First-principles data

amorphous InGaZnO4 (cooled at 3 K/ps), O atom (bonded to 3 In and 1 Ga; 2.95 Å from the defect) at an O vacancy (charge 0; the missing O was bonded to 2 In and 1 Zn; nearest metals Zn at 1.6 Å, In at 1.9 Å, In at 1.9 Å, Ga at 3.3 Å and Zn at 3.6 Å); DFT (r2SCAN) (remark: not checked against measurements; a learned potential made the glass; with the core hole its sign may differ); initial-state O 1s binding-energy shift (relative to its element's mean in the defect-free film) 0.34 eV; initial-state O 1s binding-energy shift (relative to the same atom without the defect) 0.04 eV
amorphous InGaZnO_x (In/Ga/Zn molar ratio 4/2/3), O atom (bonded to 2 In and 1 Ga; 2.96 Å from the defect) at an O vacancy holding one H (charge -1; as H on metal; the missing O was bonded to 1 In, 1 Ga and 1 Zn; nearest metals Zn at 1.8 Å, In at 1.8 Å, In at 2.8 Å, In at 2.9 Å and Ga at 3.1 Å); DFT (r2SCAN) (remark: not checked against measurements; a learned potential made the glass; metals trap two of the electrons, and in HSE06 such forms are almost never as stable as charge +1; without the cell's charged background, about 0.2 eV higher per unit of positive charge; with the core hole its sign may differ); initial-state O 1s binding-energy shift (relative to its element's mean in the defect-free film) 0.02 eV; initial-state O 1s binding-energy shift (relative to the same atom without the defect) -0.04 eV
amorphous In<sub>2</sub>O<sub>3</sub>, O atom (bonded to 4 In; 3.18 Å from the defect) at an O vacancy (charge +2; the missing O was bonded to 4 In; nearest metals In at 2.1 Å, In at 2.2 Å, In at 2.9 Å, In at 3.0 Å and In at 3.9 Å); DFT (r2SCAN) (remark: not checked against measurements; a learned potential made the glass; without the cell's charged background, about 0.2 eV higher per unit of positive charge; with the core hole its sign may differ); initial-state O 1s binding-energy shift (relative to its element's mean in the defect-free film) 0.22 eV; initial-state O 1s binding-energy shift (relative to the same atom without the defect) -0.02 eV
amorphous InGaZnO_x (In/Ga/Zn molar ratio 2/1/1), O atom (neighbours Zn at 1.96 Å (which has 4 O), In at 2.09 Å (6 O), In at 2.10 Å (6 O)), pristine, quenched model 2; DFT (r2SCAN) (remark: not checked against measurements; a learned potential made the glass); initial-state O 1s binding-energy shift (relative to its element's mean in the defect-free film) -0.47 eV
a-InZnO (In:Zn = 5:1), O atom (bonded to 2 In and 1 Zn; 3.90 Å from the defect) at an O vacancy holding two H (charge 0; as two H on metals; the missing O was bonded to 3 In; nearest metals In at 2.0 Å, In at 2.1 Å, In at 2.3 Å, In at 2.8 Å and In at 3.3 Å); DFT (r2SCAN) (remark: not checked against measurements; a learned potential made the glass; with the core hole its sign may differ); initial-state O 1s binding-energy shift (relative to its element's mean in the defect-free film) -0.49 eV; initial-state O 1s binding-energy shift (relative to the same atom without the defect) 0.03 eV
amorphous In-Ga oxide (In:Ga = 1:1), O atom (bonded to 1 In and 2 Ga; 2.90 Å from the defect) at an O vacancy (charge 0; the missing O was bonded to 1 In and 2 Ga; nearest metals Ga at 1.4 Å, Ga at 1.6 Å, In at 2.6 Å, In at 3.8 Å and In at 3.9 Å); DFT (r2SCAN) (remark: not checked against measurements; a learned potential made the glass; with the core hole its sign may differ); initial-state O 1s binding-energy shift (relative to its element's mean in the defect-free film) -0.22 eV; initial-state O 1s binding-energy shift (relative to the same atom without the defect) -0.03 eV
amorphous In-Ga oxide (In:Ga = 2:1), O atom (bonded to 3 In and 1 Ga; 3.22 Å from the defect) at an O vacancy (charge +2; the missing O was bonded to 3 In and 1 Ga; nearest metals Ga at 2.1 Å, In at 2.2 Å, In at 2.6 Å, In at 2.6 Å and Ga at 3.3 Å); DFT (r2SCAN) (remark: not checked against measurements; a learned potential made the glass; without the cell's charged background, about 0.2 eV higher per unit of positive charge; with the core hole its sign may differ); initial-state O 1s binding-energy shift (relative to its element's mean in the defect-free film) 0.68 eV; initial-state O 1s binding-energy shift (relative to the same atom without the defect) 0.08 eV
amorphous In-Ga-Zn oxide (In:Ga:Zn = 1:3:2), O atom (neighbours Ga at 1.86 Å (which has 4 O), Zn at 2.09 Å (4 O), In at 2.13 Å (5 O), In at 2.39 Å (6 O)), defect-free, quenched sample 2; DFT (r2SCAN) (remark: not checked against measurements; a learned potential made the glass); initial-state O 1s binding-energy shift (relative to its element's mean in the defect-free film) -0.11 eV
amorphous In-Zn oxide (In:Zn = 1:1), O atom (bonded to 1 In and 3 Zn; 2.89 Å from the defect) at an O vacancy (charge +2; the missing O was bonded to 1 In and 3 Zn; nearest metals Zn at 2.3 Å, Zn at 2.3 Å, Zn at 2.5 Å, In at 2.5 Å and Zn at 3.0 Å); DFT (r2SCAN) (remark: not checked against measurements; a learned potential made the glass; without the cell's charged background, about 0.2 eV higher per unit of positive charge; with the core hole its sign may differ); initial-state O 1s binding-energy shift (relative to its element's mean in the defect-free film) 0.32 eV; initial-state O 1s binding-energy shift (relative to the same atom without the defect) 0.39 eV
amorphous InGaZnO_x (In/Ga/Zn molar ratio 5/1/3), O atom (bonded to 2 In and 1 Ga; 2.68 Å from the defect) at an O vacancy holding two H (charge +2; as one H on metal and a hydroxyl; the missing O was bonded to 3 In and 1 Ga; nearest metals Ga at 1.8 Å, In at 2.3 Å, In at 2.3 Å, In at 2.3 Å and In at 3.5 Å); DFT (r2SCAN) (remark: not checked against measurements; a learned potential made the glass; without the cell's charged background, about 0.2 eV higher per unit of positive charge; with the core hole its sign may differ); initial-state O 1s binding-energy shift (relative to its element's mean in the defect-free film) -0.12 eV; initial-state O 1s binding-energy shift (relative to the same atom without the defect) 0.17 eV
amorphous InGaZnO_x (In/Ga/Zn molar ratio 3/1/1), O atom (of a hydroxyl; neighbours In at 2.20 Å (which has 5 O), In at 2.26 Å (5 O), In at 2.36 Å (4 O); H at 0.972 Å; 0.97 Å from the defect) at an O vacancy holding two H (charge +2; as one H on metal and a hydroxyl; the missing O was bonded to 2 In and 2 Zn; nearest metals In at 2.0 Å, Zn at 2.2 Å, In at 2.4 Å, Zn at 2.7 Å and Zn at 3.1 Å); DFT (r2SCAN) (remark: not checked against measurements; a learned potential made the glass; without the cell's charged background, about 0.2 eV higher per unit of positive charge; with the core hole its sign may differ); initial-state O 1s binding-energy shift (relative to its element's mean in the defect-free film) 1.31 eV; initial-state O 1s binding-energy shift (relative to the same atom without the defect) 1.73 eV
a-InGaO (In:Ga = 3:1), O atom (bonded to 3 In; 3.03 Å from the defect) at an O vacancy holding one H (charge +1; as H on metal; the missing O was bonded to 1 In and 2 Ga; nearest metals Ga at 1.8 Å, Ga at 2.2 Å, In at 2.3 Å, In at 3.2 Å and Ga at 3.2 Å); DFT (r2SCAN) (remark: not checked against measurements; a learned potential made the glass; without the cell's charged background, about 0.2 eV higher per unit of positive charge; with the core hole its sign may differ); initial-state O 1s binding-energy shift (relative to its element's mean in the defect-free film) -0.36 eV; initial-state O 1s binding-energy shift (relative to the same atom without the defect) 0.12 eV
amorphous InGaZnO_x (In/Ga/Zn molar ratio 1/1/2), O atom (bonded to 3 In and 1 Ga; 2.96 Å from the defect) at an O vacancy holding one H (charge +1; as H on metal; the missing O was bonded to 3 In and 1 Zn; nearest metals Zn at 1.9 Å, In at 2.2 Å, In at 2.3 Å, In at 2.7 Å and Zn at 3.6 Å); DFT (r2SCAN) (remark: not checked against measurements; a learned potential made the glass; includes a lasting rearrangement of the glass; without the cell's charged background, about 0.2 eV higher per unit of positive charge; with the core hole its sign may differ); initial-state O 1s binding-energy shift (relative to its element's mean in the defect-free film) 0.75 eV; initial-state O 1s binding-energy shift (relative to the same atom without the defect) 0.04 eV
amorphous InGaZnO_x (In/Ga/Zn molar ratio 2/1/3), O atom (bonded to 2 In, 1 Ga and 1 Zn; to 1 In, 1 Ga and 2 Zn without the defect; 2.58 Å from the defect) at an O vacancy holding one H (charge +1; as H on metal; the missing O was bonded to 2 In and 2 Zn; nearest metals In at 1.9 Å, Zn at 1.9 Å, In at 2.4 Å, Zn at 2.4 Å and Zn at 3.7 Å); DFT (r2SCAN) (remark: not checked against measurements; a learned potential made the glass; without the cell's charged background, about 0.2 eV higher per unit of positive charge; with the core hole its sign may differ); initial-state O 1s binding-energy shift (relative to its element's mean in the defect-free film) -0.36 eV; initial-state O 1s binding-energy shift (relative to the same atom without the defect) 0.17 eV
amorphous InGaZnO_x (In/Ga/Zn molar ratio 1/3/6), O atom (bonded to 1 Ga and 3 Zn; 2.94 Å from the defect) at an O vacancy holding one H (charge -1; as H on metal; the missing O was bonded to 1 Ga and 2 Zn; nearest metals Ga at 1.5 Å, Zn at 1.7 Å, Zn at 1.8 Å, Zn at 2.7 Å and Ga at 3.3 Å); DFT (r2SCAN) (remark: not checked against measurements; a learned potential made the glass; metals trap two of the electrons, and in HSE06 such forms are almost never as stable as charge +1; without the cell's charged background, about 0.2 eV higher per unit of positive charge; with the core hole its sign may differ); initial-state O 1s binding-energy shift (relative to its element's mean in the defect-free film) -0.31 eV; initial-state O 1s binding-energy shift (relative to the same atom without the defect) -0.36 eV
amorphous In-Zn oxide (In:Zn = 1:5), O atom (bonded to 5 Zn; to 1 In and 3 Zn without the defect; 2.54 Å from the defect) at interstitial H (charge -1; as H on metal; nearest metals Zn at 1.7 Å, Zn at 1.9 Å, In at 2.5 Å, Zn at 2.6 Å and Zn at 2.7 Å); DFT (r2SCAN) (remark: not checked against measurements; a learned potential made the glass; usually not the lowest form at this charge; without the cell's charged background, about 0.2 eV higher per unit of positive charge; with the core hole its sign may differ); initial-state O 1s binding-energy shift (relative to its element's mean in the defect-free film) 0.27 eV; initial-state O 1s binding-energy shift (relative to the same atom without the defect) 0.50 eV